Simulation summary

We ran vdW-DF2 on HCl on unpassivated, bare Mo(110) (coverage 0.89 per nm², reacted: split into Cl (on Mo) and H (on Mo), 1 Cl-H bond opened) (remark: the same calculation in r2SCAN+rVV10 missed its lab check; other products may be lower) and found that its adsorption energy with surface reaction, referenced to the gas-phase molecule (exothermic negative) is -2.43 eV.

When MeSO3H adsorbed on TiN(111), with a full layer of O in the places of the next N, and H on one O in three (coverage 1.08 per nm², reacted: split into CH3SO3 (unbound) and H (on O), 1 O-H bond opened) is calculated with vdW-DF2 (remark: not checked against measurements; an idealized termination; other products may be lower), the adsorption energy with surface reaction, referenced to the gas-phase molecule (exothermic negative) is -0.87 eV.

When AlMe3 adsorbed on fluorinated monoclinic HfO2(-111), with 18.3 F per nm² (coverage 0.76 per nm², reacted: split into AlCH3 (on F) and C2H6 (unbound), 2 Al-C bonds opened and 1 C-C bond formed) is calculated with HSE06-D3//r²SCAN+rVV10 (remark: not checked against measurements; counts from the monomer, though the vapour can be largely dimers; the surface is metastable, as it has a lower form; other products may be lower), the adsorption energy with surface reaction, referenced to the gas-phase molecule (exothermic negative) is -1.60 eV.

When Pt(PF3)4 on unpassivated, bare Cu(111) (coverage 1.14 per nm², reacted: split into PtP4F11 (on Cu) and F (on Cu), 1 P-F bond opened) is calculated with r²SCAN+rVV10 (remark: this method missed its lab check; other products may be lower), the adsorption energy with surface reaction, referenced to the gas-phase molecule (exothermic negative) is -1.28 eV.

When MgCp2 adsorbed on bare Rh(111) (coverage 1.01 per nm², reacted: split into MgC5H5 (on Rh) and C5H5 (on Rh), 5 Mg-C bonds opened) is calculated with rev-vdW-DF2 (remark: the same calculation in r2SCAN+rVV10 missed its lab check; other products may be lower), the adsorption energy with surface reaction, referenced to the gas-phase molecule (exothermic negative) is -3.55 eV.

When F2 adsorbed on dried amorphous SiO2, with strained, exposed Si and 1.4 free OH per nm² (coverage 0.69 per nm², reacted: split into 2 × F (on Si), 1 F-F bond opened) is calculated with HSE06-D3//r²SCAN+rVV10 (remark: the same calculation in r2SCAN+rVV10 missed its lab check; one small patch, and a learned potential made the glass; the surface is metastable, as it has a lower form; other products may be lower), the adsorption energy with surface reaction, referenced to the gas-phase molecule (exothermic negative) is -6.11 eV.

We ran rev-vdW-DF2 on TiCl4 adsorbed on W(110), with half a layer of O in threefold hollows (2×1) (coverage 0.88 per nm², reacted: split into TiCl3 (on O and W) and Cl (on W), 1 Ti-Cl bond opened) (remark: not checked against measurements; other products may be lower) and found that its adsorption energy with surface reaction, referenced to the gas-phase molecule (exothermic negative) is -2.21 eV.

When HfI4 on the Si(100)-(2×1):Cl surface, one Cl on every dimer atom (coverage 0.85 per nm², reacted: split into HfClI3 (with Cl from the surface, unbound) and I (on Si), 1 Hf-I bond opened) is calculated with r²SCAN+rVV10 (remark: not checked against measurements; other products may be lower), the adsorption energy with surface reaction, referenced to the gas-phase molecule (exothermic negative) is -0.61 eV.